{"formula": "Pd4RhTi5", "sg": "P4/mmm, no. 123", "xc": "r²SCAN", "electrons per atom (filled shells, Ti 3d)": 2.8, "band centre from the Fermi level (filled shells, Ti 3d) [eV]": -1.91, "electrons per atom (filled shells, Rh 4d)": 8.3, "band centre from the Fermi level (filled shells, Rh 4d) [eV]": -3.32, "electrons per atom (filled shells, Pd 4d)": 9.2, "band centre from the Fermi level (filled shells, Pd 4d) [eV]": -3.85}
{"formula": "Ni2PtGa", "sg": "P4/mmm", "xc": "r²SCAN", "permittivity at 633 nm (ε1)": -10, "permittivity at 633 nm (ε2)": 32}